Simulation summary

transition-state theory with Eckart tunneling on PW6B95-D3(BJ)//ωB97X-D3(BJ) predicts that the gas-phase reaction Ru(cyclo[CHCHCHCHN])(EtCp) + Si(NH2)4 → Ru(EtCp)(NH2) + Si(NH2)3(cyclo[NCHCHCHCH]) (second reactant: a molecular model of an amino group; surface modeled: silicon nitride) (remark: not checked against measurements; in ωB97M-V at 300 °C it's limited by the products' separation, so only an upper bound) has a log10 of the high-pressure-limit rate constant (cm³ molecule⁻¹ s⁻¹) at 100 °C of -35.0, a log10 of the high-pressure-limit rate constant (cm³ molecule⁻¹ s⁻¹) at 200 °C of -29.2, a log10 of the high-pressure-limit rate constant (cm³ molecule⁻¹ s⁻¹) at 300 °C of -25.6 and a log10 of the high-pressure-limit rate constant (cm³ molecule⁻¹ s⁻¹) at 400 °C of -23.5.
transition-state theory with Eckart tunneling on PW6B95-D3(BJ)//ωB97X-D3(BJ) gives the gas-phase oxidative addition Pt(acac)2 + SiH4 → PtH(SiH3)(acac)2 (acac: acetylacetonate) (remark: the same calculation in ωB97M-V missed its lab check on rates; may be far slower at low pressure) a log10 of the high-pressure-limit rate constant (cm³ molecule⁻¹ s⁻¹) at 100 °C of -27.9, a log10 of the high-pressure-limit rate constant (cm³ molecule⁻¹ s⁻¹) at 200 °C of -24.5, a log10 of the high-pressure-limit rate constant (cm³ molecule⁻¹ s⁻¹) at 300 °C of -22.3 and a log10 of the high-pressure-limit rate constant (cm³ molecule⁻¹ s⁻¹) at 400 °C of -20.8.
transition-state theory with Eckart tunneling on r2SCAN-D4//ωB97X-D3(BJ) predicts that the gas-phase addition of SiH4 to RuO4 to form RuO2(SiH3O)(OH) (remark: not checked against measurements; may be far slower at low pressure) has a log10 of the high-pressure-limit rate constant (cm³ molecule⁻¹ s⁻¹) at 100 °C of -15.8, a log10 of the high-pressure-limit rate constant (cm³ molecule⁻¹ s⁻¹) at 200 °C of -15.0, a log10 of the high-pressure-limit rate constant (cm³ molecule⁻¹ s⁻¹) at 300 °C of -14.5 and a log10 of the high-pressure-limit rate constant (cm³ molecule⁻¹ s⁻¹) at 400 °C of -14.1.
transition-state theory with Eckart tunneling on ωB97M-V//ωB97X-D3(BJ) gives the gas-phase reaction Si(OCH3)3(CH2CH2CH3) + Si(OH)(NH2)3 → Si(NH2)3(OSi(OCH3)2(CH2CH2CH3)) + CH3OH (second reactant: a molecular model of a silanol on nitride; surface modeled: silicon nitride) (remark: not checked against measurements) a log10 of the high-pressure-limit rate constant (cm³ molecule⁻¹ s⁻¹) at 100 °C of -27.7, a log10 of the high-pressure-limit rate constant (cm³ molecule⁻¹ s⁻¹) at 200 °C of -25.6, a log10 of the high-pressure-limit rate constant (cm³ molecule⁻¹ s⁻¹) at 300 °C of -24.2 and a log10 of the high-pressure-limit rate constant (cm³ molecule⁻¹ s⁻¹) at 400 °C of -23.1.
transition-state theory with Eckart tunneling on ωB97M-V//ωB97X-D3(BJ) predicts that the gas-phase ligand exchange SiCl(CH3)3 + SiH2Cl2 → SiCl2(CH3)2 + SiH2ClCH3 (remark: not checked against measurements) has a log10 of the high-pressure-limit rate constant (cm³ molecule⁻¹ s⁻¹) at 100 °C of -48.0, a log10 of the high-pressure-limit rate constant (cm³ molecule⁻¹ s⁻¹) at 200 °C of -41.2, a log10 of the high-pressure-limit rate constant (cm³ molecule⁻¹ s⁻¹) at 300 °C of -36.7 and a log10 of the high-pressure-limit rate constant (cm³ molecule⁻¹ s⁻¹) at 400 °C of -33.5.
transition-state theory with Eckart tunneling on PBE0-D3(BJ)//ωB97X-D3(BJ) predicts that the gas-phase reaction between SiH4 and atomic O yielding SiH3 and OH by abstraction (remark: a structure keeps a stray imaginary mode) has a log10 of the high-pressure-limit rate constant (cm³ molecule⁻¹ s⁻¹) at 100 °C of -9.5, a log10 of the high-pressure-limit rate constant (cm³ molecule⁻¹ s⁻¹) at 200 °C of -9.6, a log10 of the high-pressure-limit rate constant (cm³ molecule⁻¹ s⁻¹) at 300 °C of -9.7 and a log10 of the high-pressure-limit rate constant (cm³ molecule⁻¹ s⁻¹) at 400 °C of -9.7.
transition-state theory with Eckart tunneling on PW6B95-D3(BJ)//ωB97X-D3(BJ) predicts that the gas-phase protolysis Ni(CH2CHCH2)2 + HCl → Ni(CH2CHCH2)Cl + CH3CHCH2 (remark: the same calculation in ωB97M-V missed its lab check on rates) has a log10 of the high-pressure-limit rate constant (cm³ molecule⁻¹ s⁻¹) at 100 °C of -18.5, a log10 of the high-pressure-limit rate constant (cm³ molecule⁻¹ s⁻¹) at 200 °C of -17.3, a log10 of the high-pressure-limit rate constant (cm³ molecule⁻¹ s⁻¹) at 300 °C of -16.5 and a log10 of the high-pressure-limit rate constant (cm³ molecule⁻¹ s⁻¹) at 400 °C of -15.9.
transition-state theory with Eckart tunneling on r2SCAN-D4//ωB97X-D3(BJ) gives gas-phase protolytic ligand exchange between TiCl4 and (CH3)2NNH2 forming Ti(CH3N(CH3)NH)Cl3 and HCl (remark: the same calculation in ωB97M-V missed its lab check on rates) a log10 of the high-pressure-limit rate constant (cm³ molecule⁻¹ s⁻¹) at 100 °C of -15.5, a log10 of the high-pressure-limit rate constant (cm³ molecule⁻¹ s⁻¹) at 200 °C of -15.4, a log10 of the high-pressure-limit rate constant (cm³ molecule⁻¹ s⁻¹) at 300 °C of -15.3 and a log10 of the high-pressure-limit rate constant (cm³ molecule⁻¹ s⁻¹) at 400 °C of -15.1.
transition-state theory with Eckart tunneling on ωB97M-V//ωB97X-D3(BJ) predicts that the bimolecular gas-phase abstraction step CH3 + WCl6 → CH3Cl + WCl5 (remark: not checked against measurements; overstated, as the saddle lies below the reactants; strong spin-orbit coupling is left out) has a log10 of the high-pressure-limit rate constant (cm³ molecule⁻¹ s⁻¹) at 100 °C of -11.8, a log10 of the high-pressure-limit rate constant (cm³ molecule⁻¹ s⁻¹) at 200 °C of -11.6, a log10 of the high-pressure-limit rate constant (cm³ molecule⁻¹ s⁻¹) at 300 °C of -11.5 and a log10 of the high-pressure-limit rate constant (cm³ molecule⁻¹ s⁻¹) at 400 °C of -11.4.
transition-state theory with Eckart tunneling on ωB97M-V//ωB97X-D3(BJ) gives the gas-phase reaction HfCl4 + Si(OH)(OSiH3)3 → Hf(OSi(OSiH3)3)Cl3 + HCl (second reactant: a molecular model of a lone silanol; surface modeled: silica) (remark: not checked against measurements; another of the model's groups binds in the highest saddle, which may lie too low; overstated, as the saddle lies below the reactants) a log10 of the high-pressure-limit rate constant (cm³ molecule⁻¹ s⁻¹) at 100 °C of -13.9, a log10 of the high-pressure-limit rate constant (cm³ molecule⁻¹ s⁻¹) at 200 °C of -14.6, a log10 of the high-pressure-limit rate constant (cm³ molecule⁻¹ s⁻¹) at 300 °C of -14.9 and a log10 of the high-pressure-limit rate constant (cm³ molecule⁻¹ s⁻¹) at 400 °C of -15.1.
transition-state theory with Eckart tunneling on ωB97M-V//ωB97X-D3(BJ) predicts that the oxidative addition reaction [Ru(tmm)(CO)2] + CH3OH → [RuH(CH3O)(tmm)(CO)2] in the gas phase (tmm: trimethylenemethane) (remark: this method missed its lab check on rates; may be far slower at low pressure) has a log10 of the high-pressure-limit rate constant (cm³ molecule⁻¹ s⁻¹) at 100 °C of -28.4, a log10 of the high-pressure-limit rate constant (cm³ molecule⁻¹ s⁻¹) at 200 °C of -25.5, a log10 of the high-pressure-limit rate constant (cm³ molecule⁻¹ s⁻¹) at 300 °C of -23.6 and a log10 of the high-pressure-limit rate constant (cm³ molecule⁻¹ s⁻¹) at 400 °C of -22.2.
transition-state theory with Eckart tunneling on PBE0-D3(BJ)//ωB97X-D3(BJ) predicts that the oxidative addition step Ir(acac)(CO)2 (g) + CH3CH2I (g) → Ir(C2H5)(acac)I(CO)2 (g) (acac: acetylacetonate) (remark: the same calculation in ωB97M-V missed its lab check on rates; may be far slower at low pressure; backside and radical paths weren't searched) has a log10 of the high-pressure-limit rate constant (cm³ molecule⁻¹ s⁻¹) at 100 °C of -38.0, a log10 of the high-pressure-limit rate constant (cm³ molecule⁻¹ s⁻¹) at 200 °C of -33.2, a log10 of the high-pressure-limit rate constant (cm³ molecule⁻¹ s⁻¹) at 300 °C of -30.0 and a log10 of the high-pressure-limit rate constant (cm³ molecule⁻¹ s⁻¹) at 400 °C of -27.7.